DFT results

formula & symmetry & case & method & remark & result \\
\hline
one HCl molecule on free-standing monolayer 1H-MoS2 with a vacancy of one Mo and all its six S neighbours & - & - & rev-vdW-DF2 on r²SCAN+rVV10 geometries & r2SCAN+rVV10 missed its lab check on the few such cases measured; the molecule can also react with the sheet & physisorption energy E$_{phys}$ (negative if exothermic) -0.217 eV \\
HfN (hafnium mononitride) & Fm$\bar{3}$m & sheared along [11$\bar{2}$] on (111), cell otherwise free to relax & RPBE & the same calculation in r2SCAN missed its lab check; in r2SCAN an instability sets in before the peak & ideal shear strength (first maximum of the true stress) 36.3 GPa \\
amorphous SiO$_{2}$ slab carrying 4.1 F atoms per nm² of surface & - & etch step (*O)SiF3 + HF(g) + H2O(g) → *OH + H2O(g) + SiF4(g) (HF breaking the last Si-O back bond, with H2O as the proton's relay; once the site has reacted with 2 HF), initial d(Si-F) = 1.56, 1.57, 1.57 Å and d(Si-O) = 1.60 Å at the reacting Si, 1.60 Å bond broken, cell area 1.45 nm² & r²SCAN+rVV10 & one patch of a glass that a learned potential made; one site of one small amorphous model; the saddle covers only part of the step; the saddle may be that of another motion; the surface is metastable, as it has a lower form; charges from the smooth valence density & atoms-in-molecules charge on the reacting silicon atom in the transition structure 3.30 e; atoms-in-molecules charge on the reacting fluorine atom in the transition structure -0.84 e \\
ZrO$_{2}$(001) (monoclinic, hydroxylated, bridging OH at 7.5 nm⁻²) & - & surface Zr atom (bonded to 6 O, and to O of the adsorbate; 1.1 Å below the adsorbate-free surface's top heavy atom) beside reacted acetic acid (split into C2H3O2 (on Zr) and H (on O)), surface coverage 0.93 nm⁻² & PBEsol ΔSCF on r²SCAN+rVV10 geometries & its lab check passed, but had no case like this; other products may be lower; less sure for a transition metal in a compound & Zr 3d5/2 core-level shift with respect to the substrate line 0.31 eV \\
bare Co(0001) & - & Cl atom (bonded to Al, and to Co of the surface; one of 3 alike) of intact adsorbed AlCl3, coverage 1.19 per nm² & r²SCAN ΔSCF on r²SCAN+rVV10 geometries & its lab check passed, but had no case like this; at best metastable, as a reacted form is lower & binding energy of the Cl 2p3/2 photoemission line (zero at the Fermi level, calibrated using one measured line) 198.60 eV \\
NH$_{2}$/NH-terminated a-Si$_{3}$N$_{4}$ (4.3 NH$_{2}$ nm⁻², 4.3 NH nm⁻²) & - & etch step (*N)2(*NH)Si(OH) + H2O(g) → (*N)(*NH)Si(OH)2 + *NH (H2O breaking the Si-N back bond (to *N)), reacting Si: initial d(Si-O) = 1.64 Å, d(Si-N) = 1.71, 1.79, 1.86 Å, 1.86 Å bond broken, 1.16 nm² supercell & r²SCAN+rVV10 & its edge-sharing tetrahedra may be unusually reactive; one patch of a glass that a learned potential made; one site of one small amorphous model; the surface is metastable, as it has a lower form & calculated E$_{g}$ of the thin slab with adsorbed products, surface states included 3.91 eV \\
β-ZrF$_{4}$ (100) surface & - & ligand transfer F* + Zn(C2H5)2 → C2H5* + ZnF(C2H5), which hands C2H5 to a top Zr atom (originally bonded to 6 F), A = 1.54 nm² per surface cell & ωB97M-V//r²SCAN+rVV10 & not checked against measurements & adsorption energy before reaction (negative if bound) -0.51 eV; net reaction energy including product desorption, relative to the separated reactants 0.83 eV \\
AlN (aluminum nitride) & - & nearest-neighbor N$_\text{i}$–B$_\text{Al}$ pair, charge +3, Cs symmetry, local vibrational mode: the highest of 5, shared by the defect's N and B & PBEsol at r²SCAN's lattice & the structure may be metastable in r2SCAN & wave number within the harmonic approximation 1347 cm^-1 \\
reaction Mo((CH3)3CN)2(N(CH3)2)2* → Mo((CH3)3CN)(N(CH3)2)2* + (CH3)3CN* on Mo/Si-terminated tetragonal MoSi2(110) & - & - & RPBE//rev-vdW-DF2 & the reactant is unbound in this method, so this means little & energy barrier for the surface reaction from the adsorbed initial state 0.56 eV \\
4H-silicon carbide & - & Pd$_\text{Si}$ center, 4H polytype, charge 0, spin 1, on the hexagonal site of Si, about Cs symmetry, nucleus: C with 4 Si at 1.88 to 1.89 Å, 4.76 Å from the atom with the most spin, mean of 3 alike & r²SCAN on HSE06 geometries & the ground state is unsure; in a test radical the isotropic part was over 25% off the all-electron value & A$_{iso}$(¹³C) 8.39 MHz; b(¹³C) (where A∥ = a + 2b) 1.53 MHz \\
bilayer of BiTeI (Te-Bi-I from the bottom) midway between AbC AbC and AbC BcA stacking & - & bottom-up stacking notation, uppercase anions & LDA & not checked against measurements & stacking energy relative to AbC AbC 33.10 meV per unit cell; perpendicular distance between facing atomic planes of neighbouring layers 3.195 angstrom; out-of-plane potential difference (top minus bottom, in vacuum) -633.3 mV \\
SiH$_{3}$ adsorbed on the silicon-terminated (112) face of tetragonal WSi$_{2}$ already carrying 14.5 silicon adatoms per square nanometer & - & lateral cell area: 1.24 nm² & RPBE//rev-vdW-DF2 & the same calculation in rev-vdW-DF2 missed its lab check on clean surfaces; the surface itself rearranges; the search may have missed a lower arrangement of the layer & formation energy w.r.t. SiH$_{4}$(g) + H$_{2}$(g) -0.69 eV \\